Calculated properties

DFT (PBE) run on ordered PbZr₀.₅Ti₀.₅O₃ (Cm, monoclinic) finished: hole effective mass (harmonic mean over directions) = 0.573 m_0, G_VRH = 27.99 GPa, E_VRH = 76.87 GPa, Poisson's ratio (Voigt–Reuss–Hill average) = 0.373, isotropic aggregate V_P = 4.267 km/s [measured: PbZr0.5Ti0.5O3 (alloy): shear modulus = 30 GPa (ceramic, sample possibly porous)]
r2SCAN meta-GGA run on CdZnS2 (P3m1), -4.5% biaxial strain in the (0001) plane finished: ε(0) = 8.6
DFT (PBE) run on HfS2, sheet, on the lattice of PtS2 finished: ionization potential = 6.25 eV
DFT (PBEsol) run on Ag1 Au1 Cu1 Sn1 (P3m1, trigonal) finished: mean density of states in a window of roughly ±0.2 eV centred on E_F = 0.344 states/eV per atom
r2SCAN meta-GGA run on Cr6RuIrN2 (P4/mmm) (remark: doubtful: it includes the strain energy of another functional's geometry) finished: formation energy per atom = -0.08 eV atom⁻¹
PET-OMAD-S (machine-learned potential) run on In3GaSbP3 (R3m), -1.5% biaxial strain in the (0001) plane finished: wavenumber of the lowest-lying optical phonon at the Brillouin zone centre (negative if imaginary) = 47.87 1/cm
DFT (PBEsol) run on antiperovskite Ti₃AlC finished: volume = 14.2 A^3/atom
PBE0 run on InAl2N3 (P3m1), +3% uniaxial strain along [11-20] finished: calculated lowest direct band-gap energy E_dir = 2.840 eV